| Formula | Symmetry | Case | Functional | a [Å] | Lattice parameter c [Å] | Average distance from the dopant site to its 4 nearest neighbors [Å] | Volume change per atom [%] |
|---|---|---|---|---|---|---|---|
| BaZnSbF | #129 | indium-for-zinc substitution (In_{Zn}), 1 of 8 replaced | DFT-r2SCAN | 4.540 | 9.510 | 2.858 | 1.556 |